Simulation summary

crystal  symmetry  case  method  remark  result
Ir2NiCoAl4 intermetallic  Cmmm  -  PBEsol  -  electronic DOS in a window of about ±0.2 eV centered on the Fermi energy 0.418 states/eV per atom; G_Hill 108.3 GPa; Young's modulus (Voigt–Reuss–Hill average) 277.9 GPa; Voigt-Reuss-Hill Poisson ratio ν_VRH 0.283; longitudinal wave velocity of the polycrystalline aggregate 5.935 km/s; polycrystalline shear wave velocity 3.265 km/s
AsGaInP  P2221  -  PBEsol  -  polycrystalline shear wave velocity 2.691 km/s; Debye temperature derived from elastic moduli 309.4 K
ordered KSe0.25S0.75  P3m1  -  r2SCAN  -  static εr 6.3
VAl2W3 intermetallic  P4/mmm  -  HSE06  -  formation energy from the elements 0.13 eV per atom
LiSrCuF6 (lithium strontium copper fluoride)  P312  -  LDA  -  G_Hill 26.63 GPa; Young's modulus (Voigt–Reuss–Hill average) 71.43 GPa; single-crystal elastic constant C11 105.7 GPa; single-crystal elastic constant C12 60.79 GPa; single-crystal elastic constant C13 59.86 GPa; single-crystal elastic constant C33 102.9 GPa
GeBiF5  C2/c  -  PBEsol  -  average volume per atom 19.4 Å³/atom
CaLuLiS3 (calcium lutetium lithium sulfide)  C2/m  -  GAM  doubtful  reciprocal of the direction-averaged inverse hole effective mass 0.714 m₀
Cu2InAlS4 (copper indium aluminum sulfide)  I-42m  -3% uniaxial strain along [001]  mBEEF  -  energy difference ΔE with respect to the unstrained lattice 3.514 meV atom⁻¹; uniaxial stress σ (positive in tension) -1.421 GPa
TaRu3Si2 (tantalum ruthenium silicide)  P4/mmm  -  PBEsol  -  wavenumber of the lowest-lying optical phonon at the Brillouin zone centre (negative if imaginary) 42.29 cm-1
YInF6  Fm-3m  -  PBEsol  -  G_Hill 32.39 GPa; Young's modulus (Voigt–Reuss–Hill average) 86.12 GPa; single-crystal elastic constant C11 216.7 GPa; single-crystal elastic constant C12 17.96 GPa; single-crystal elastic constant C44 11.66 GPa
La2AgIn3 intermetallic  P3m1  at 1.5 GPa  AM05  -  electronic DOS in a window of about ±0.2 eV centered on the Fermi energy 0.387 states/eV per atom
WV2C2 (tungsten vanadium carbide)  R-3m  -  SevenNet-l3i5 (machine-learned potential)  -  average volume per atom 11.1 Å³/atom
SnGe2  C2/m  -  SOGGA  -  electronic DOS in a window of about ±0.4 eV centered on the Fermi energy 0.114 states/eV per atom
TiAlSb (titanium aluminum antimonide)  P4/nmm  -  LDA  -  formation energy from the elements -0.34 eV per atom
CoO2Se2Sr2Zn  P3m1  -1% uniaxial strain along [11-20]  HSE06  not the ground state  average volume per atom 20.6 Å³/atom
B2 CuPd  -  -  PBEsol  without LO-TO splitting  highest phonon wavenumber at q = 0 (without LO–TO splitting) 223 cm-1
HfRu2Ti  P4/mmm  -  r2SCAN  -  average volume per atom 15.7 Å³/atom
Zn3SnO  Pm-3m  -  LDA  -  electronic DOS in a window of about ±0.2 eV centered on the Fermi energy 0.382 states/eV per atom
NSb  C2/m  -  rev-vdW-DF2  -  average volume per atom 31.9 Å³/atom
ordered Cs0.5Li0.5H  R3m  -  PBEsol  -  formation energy from the elements -0.08 eV per atom
Ga2SSeTe2Zn  P1  +1.6% biaxial strain in the (100) plane  PBEsol+U+SOC  -  calculated band gap 0.80 eV
AgHg2AlTe4 (silver mercury aluminum telluride)  I-42m  -  PET-OMat-S (machine-learned potential)  -  formation energy from the elements -0.26 eV per atom
AgAsCu2Te4  Pmn21  -  MACE-MPA-0 (machine-learned potential)  -  wavenumber of the lowest-lying optical phonon at the Brillouin zone centre (negative if imaginary) 30.21 cm-1
Ba3Ti2O7 (barium titanium oxide)  Fmm2  -2.25% uniaxial strain along [010], other dimensions held  r2SCAN  without LO-TO splitting  highest phonon wavenumber at q = 0 (without LO–TO splitting) 662 cm-1